First-principles data

Task: estimate the r2SCAN+rVV10 with HSE06 band edges result for cubic boron nitride (100) covered by tetragonal bismuth oxyiodide (001).
Answer: valence offset (film less substrate) -0.737 eV and conduction offset (film less substrate) -4.52 eV

Q: What does r2SCAN+rVV10 with HSE06 band edges give for cubic silicon(100) covered by orthorhombic silicon disulfide (110)?
A: The valence offset (film less substrate) is -2.31 eV and the conduction offset (film less substrate) is 0.452 eV.